Calculations on Rh2CoAl3 in P4/mmm with PBEsol yield a bulk modulus K of 205 GPa. Calculations on TiReS4 in P-3m1 (at 4 GPa) with PBEsol yield a D(E) averaged from about 0.4 eV below to about 0.4 eV above EF of 0.640 states/eV per atom and a largest local spin magnetic moment μ_spin of 0.000 μ_B. Calculations on C23H6F10O2S2 in P-1, #2 (at 1 GPa) with r2SCAN+D3(BJ) (remark: doubtful: the cell isn't fully relaxed) yield a mh* (harmonic average over directions) of 2.349 m_e. With PBEsol, we obtain for La3CP in Cmcm, #63 a heat of formation of -0.63 eV per atom. With HSE06+D3(BJ), we obtain for C26H10N4S4 in P-1, #2 a computed band gap of 0.91 eV. With HSE06, we obtain for scandium bismuthide (ScBi) in Pm-3m, #221 (remark: doubtful: it includes the strain energy of another functional's geometry) a heat of formation of -0.48 eV per atom. With HSE06, we obtain for YSe in Fm-3m (on the lattice of YS) a computed band gap of 0.00 eV. When unstrained YSe (Fm-3m) is measured, the band gap is 0 eV (a metal, no gap). Calculations on ordered Hf0.25Zr0.75Si2 in Cm, #8 (Cm order) with r2SCAN+D3(BJ)-ATM yield a computed band gap of 0.00 eV.